DFT results

| crystal | system | functional | remark | surface stress f_xx (x along the 5.27 Å cell edge, tensile > 0) [N/m] | in-plane surface stress normal to the 5.27 Å lattice vector (positive = tensile) [N/m] | shear surface stress abs(f_12) (axis 1 along the 5.27 Å lattice vector) [N/m] |
|---|---|---|---|---|---|---|
| isolated slab with 8 metal-atom layers built from bulk ferroelectric Pca21 ZrO2 in the (011) orientation | polar axis c, with 1 × (F⁻ added on the positive face and H⁺ added on the negative face) per 38 Å² cell | r2SCAN+rVV10 | not checked against measurements | -0.14 | 3.70 | 0.08 |
| substrate-free Hf0.5Zr0.5O2 film 8 cation layers thick, cut parallel to the (110) plane of the monoclinic P21/c crystal | Hf and Zr in alternate planes, with 1 × (O replaced by 2 F) on each face per 38 Å² cell | r2SCAN+rVV10 | not checked against measurements | -0.74 | 0.90 | 0.33 |